Calculated properties

r2SCAN meta-GGA gives AlZnPt2Co2Ti2 (P-4m2, No. 115) a states at the Fermi level per eV per atom of its element (Ti 3d) of 0.67, a states at the Fermi level per eV per atom of its element (Co 3d) of 0.27, a states at the Fermi level per eV per atom of its element (Pt 5d) of 0.14, a states at the Fermi level per eV per atom of its element (Zn 3d) of 0.007 and a states at the Fermi level per eV per atom of its element (Al 3p) of 0.20.
r2SCAN+rVV10 shifted to the HSE06 gap predicts that PuAcRb2S4 (P2/m, No. 10) has a computed onset above band gap of 0.59 eV, an onset of direct absorption at 10 per μm of 4.22 eV, a direct absorption at 589 nm of 0.00 per μm and an efficiency of an ideal solar cell 0.5 μm thick by direct absorption of 6.0 %.
r2SCAN+rVV10 gives NbSnF7 (P2_1/m, No. 11) a hole mass (along c) of 3.6 m_e, a hole mass (along b) of 5.0 m_e and a hole mass (normal to the bc plane) of 5.2 m_e.
r2SCAN+U predicts that cotunnite-type manganese(II) fluoride has a field gradient Vzz (Mn) of -1.05 ×10²¹ V/m², a field gradient's asymmetry (Mn) of 0.57, a quadrupole coupling size (Mn) of 8.35 MHz and a highest NQR line (Mn) of 2.37 MHz.
r2SCAN meta-GGA predicts that PtPd2Mg5 (Pbam, No. 55) has a unscreened plasma energy of free electrons of 5.28 eV, a least unscreened plasma energy over polarisations of 5.07 eV, a lowest plasmon of 8.19 eV, a plasmonic quality −ε1/ε2 at 633 nm of 1.2, a sunlight absorbed by an opaque piece of 24 % and a daylight through a 10 nm film of 36 %.
r2SCAN+U+rVV10 predicts that CsMnFeCl6 (P312) has an electrons per atom (filled shells, Cs 5p) of 6.0, a band centre from the valence band top (filled shells, Cs 5p) of -6.81 eV, an electrons per atom (filled shells, Mn 3d) of 5.2, a band centre from the valence band top (filled shells, Mn 3d) of -2.64 eV, an electrons per atom (filled shells, Fe 3d) of 5.8 and a band centre from the valence band top (filled shells, Fe 3d) of -6.47 eV.
r2SCAN+U gives WInO2 (C2/m, No. 12) an elastic constant (C11) of 111 GPa, an elastic constant (C12) of 40.3 GPa, an elastic constant (C13) of 82.8 GPa, an elastic constant (C22) of 204 GPa, an elastic constant (C23) of 56.2 GPa and an elastic constant (C33) of 231 GPa.
r2SCAN+rVV10 gives the Mössbauer hyperfine parameters of 193Ir in IrBiCl6 (C2, No. 5) an isomer shift against Ir metal (Ir) of -2.01 mm/s.
r2SCAN meta-GGA gives Cu3CaBa4O9 (Pm-3n, No. 223) a field gradient's asymmetry (Cu) of 0.16, a quadrupole coupling size (Cu) of 51.8 MHz and a highest NQR line (Cu) of 26.0 MHz.
r2SCAN+rVV10 predicts that C17H11Cl3N2O3 (P-1, No. 2) has a mean Bader basin volume (C) of 9.3 Å³, a mean Bader basin volume (H) of 5.8 Å³, a mean Bader basin volume (O) of 16.5 Å³, a mean Bader basin volume (N) of 12.2 Å³ and a mean Bader basin volume (Cl) of 30.3 Å³.
r2SCAN meta-GGA gives Cu3AgF9 (P2_1/m, No. 11) an elastic constant (C46) of 1.2 GPa.
r2SCAN meta-GGA gives Zn4Ca2GeSi3 (P-4m2, No. 115) a field gradient Vzz (Ca) of 1.10 ×10²¹ V/m², a field gradient's asymmetry (Ca) of 0.12, a quadrupole coupling size (Ca) of 1.08 MHz, a highest NQR line (Ca) of 0.232 MHz, a field gradient Vzz (Ge) of -12.2 ×10²¹ V/m² and a field gradient's asymmetry (Ge) of 0.00.
r2SCAN+rVV10 predicts that Na3Er2TmTe6 (C2/m) has a hole mass (along b) of 0.36 m_e, a hole mass (along a) of 0.36 m_e and a hole mass (normal to the ab plane) of 2.5 m_e.
HSE06 hybrid DFT predicts that CrAlCu2O4 (P-3m1, No. 164) has a sizes of the largest moments within atomic spheres (Cr) of 2.43 μB.
r2SCAN meta-GGA gives Cr2K2HAsO10 (P3_221, No. 154) an energy above hull of 13 meV/atom, a cohesive energy of 4.40 eV/atom and a density of 2.86 g/cm³.
r2SCAN meta-GGA predicts that Np2CrS6 (P2_1/c, No. 14) has a nearest neighbours (Cr–S) of 2.35 Å and a nearest neighbours (Np–S) of 2.64 Å.